First-principles data

* K3TaO8 in I-42m, biaxial ε∥ = -0.75%, (001) plane: r2SCAN+D3(BJ)-ATM energy relative to the unstrained cell 0.640 meV/atom, mean in-plane stress, positive in tension -0.930 GPa
* ordered Sn0.5Si0.125Ge0.375 in P3m1: r2SCAN theoretical band gap 0.00 eV